Simulation summary

## alpha-RuP4 (space group P21/c), (111) surface, ending in P over 2 P, P and 2 Ru, from the bulk band edges
r2SCAN meta-GGA results
ionization energy: 5.31 eV

## Sb3AsTe6 (10-1) surface (space group P21/m, monoclinic), top layer Te, then As, Te and Sb, from the bulk band edges
HSE06 hybrid DFT results
ionization energy: 4.89 eV

## MnAl2Se2S2 (010) surface (space group C2, monoclinic), top layer half a plane of Al, then 2 S, from the bulk band edges
HSE06 hybrid DFT results
ionization energy: 7.95 eV

## LiPdGaF6 (0001) surface (space group P-31c, trigonal), top layer half a plane of Pd, then 3 F, from the bulk band edges
HSE06 hybrid DFT results
ionization energy: 9.79 eV

## nickel(II) pyrovanadate (010) surface (space group P21/c, monoclinic), top layer O (out of Ni2O5), then V, O, Ni2O4 (out of Ni2O5) and O, from the bulk band edges
HSE06 hybrid DFT results
ionization energy: 8.85 eV

## Mg3NF3 (110) surface (space group Pm-3m, cubic), top layer half a plane of Mg2F2, then MgNF, from the bulk band edges
HSE06 hybrid DFT results
ionization energy: 4.37 eV

## YCuZnAs2 (space group P3m1), (10-12) surface, ending in As over YCu, from the bulk band edges
r2SCAN meta-GGA results
ionization energy: 3.88 eV

## BaMg2(BO3)2 (010) surface (space group P-1, triclinic), top layer O, then O and MgB, from the bulk band edges
r2SCAN meta-GGA results
ionization energy: 6.04 eV

## Zn2Ni11O13 (011) surface (space group Immm, orthorhombic), top layer half a plane of Zn, then O, Ni, O, Ni, O, Ni, O and Ni, from the bulk band edges
r2SCAN+U results
ionization energy: 5.30 eV

## Sr3Mn2O8 (01-15) surface (space group R-3m, rhombohedral), top layer O, then 2 O, from the bulk band edges
r2SCAN+U results
ionization energy: 5.94 eV

## BaAgAsS3 (space group C2/m), (001) surface, ending in Ba over AsS2, from the bulk band edges
r2SCAN+rVV10 results
ionization energy: 4.45 eV

## CuGeF6 (space group P-1), (10-1) surface, ending in F over 2 F, from the bulk band edges
r2SCAN meta-GGA results
ionization energy: 8.17 eV

## spinel zinc chromite (110) surface, top layer half a plane of O, then half a plane of Cr, half a plane of O and ZnCrO2, from the bulk band edges
r2SCAN+U results
ionization energy: 6.12 eV

## KAuS5 (110) surface (space group Ibam, orthorhombic), top layer 2 S, then half a plane of K and S, from the bulk band edges
HSE06 hybrid DFT results
ionization energy: 5.52 eV

## ordered Ge0.3125Si0.6875 (031) surface (space group P1, triclinic), top layer Ge5Si11, then Ge5Si11, from the bulk band edges
HSE06 hybrid DFT results
ionization energy: 5.13 eV

## scheelite gadolinium orthoniobate (112) surface, top layer O, then 2 O, from the bulk band edges
HSE06 hybrid DFT results
ionization energy: 8.38 eV

## C12H8MnN4S2 (001) surface (space group C2/c, monoclinic), top layer S, then C and H, from the bulk band edges
HSE06 hybrid DFT results
ionization energy: 6.97 eV

## Ti2Pt2AlSb (101) surface (space group I-42d, tetragonal), top layer TiSb, then Pt, from the bulk band edges
r2SCAN meta-GGA results
ionization energy: 4.57 eV

## gadolinium titanate (010) surface (space group Cmc21, orthorhombic), top layer O, then Gd, from the bulk band edges
HSE06 hybrid DFT results
ionization energy: 7.61 eV

## calcium fluorotitanate (100) surface (space group Fm-3m, cubic), top layer F, then CaTiF4, from the bulk band edges
HSE06 hybrid DFT results
ionization energy: 11.09 eV

## Sr2ScAlSe5 (100) surface (space group Cmc21, orthorhombic), top layer Sr2ScAlSe5, then Sr2ScAlSe5, from the bulk band edges
r2SCAN+rVV10 results
ionization energy: 5.21 eV

## ordered CuIn0.5Al0.5Se0.5S1.5 (100) surface (space group P1, triclinic), top layer Cu, then S and Cu, from the bulk band edges
r2SCAN meta-GGA results
ionization energy: 5.28 eV

## PtSe (space group P42/mmc), (102) surface, ending in half a plane of Pt over PtSe2, from the bulk band edges
HSE06 hybrid DFT results
ionization energy: 5.93 eV

## Ba4Ti3O10 (100) surface (space group I4/mmm, tetragonal), top layer Ba4Ti3O10, then Ba4Ti3O10, from the bulk band edges
r2SCAN meta-GGA results
ionization energy: 4.63 eV

## ordered AlSb0.125As0.875 (110) surface (space group F-43m, cubic), top layer Al4SbAs3, then Al4As4, from the bulk band edges
HSE06 hybrid DFT results
ionization energy: 5.60 eV

## MgB2C2 (112) surface (space group Cmce, orthorhombic), top layer half a plane of B4C2, then C, from the bulk band edges
r2SCAN meta-GGA results
ionization energy: 4.32 eV

## 15R-ZnS (space group R3m), (01-12) surface, ending in half a plane of S over Zn, S and Zn, from the bulk band edges
r2SCAN meta-GGA results
ionization energy: 6.50 eV
lab value: ZnS (phase not stated): ionisation energy 7.5 eV

## C4H14Br4N2Pb (space group P-1), (001) surface, ending in 2 H over 2 H and N, from the bulk band edges
HSE06 hybrid DFT results
ionization energy: 5.54 eV

## Ba3YScS6 (12-32) surface (space group R-3c, rhombohedral), top layer YS (out of Y2S3), then S, from the bulk band edges
HSE06 hybrid DFT results
ionization energy: 5.34 eV

## LaYO2(O2) (space group Cm, monoclinic), (010) facet, top layer LaYO2(O2), then LaYO2(O2), from the bulk band edges
r2SCAN meta-GGA results
ionization energy: 4.70 eV

## Ba2CaTe3 (10-10) surface (space group P-3m1, trigonal), top layer BaTe, then CaTe, from the bulk band edges
HSE06 hybrid DFT results
ionization energy: 5.25 eV

## LiScSi2O6 pyroxene (110) surface (space group C2/c, monoclinic), top layer O, then Sc, from the bulk band edges
r2SCAN meta-GGA results
ionization energy: 7.92 eV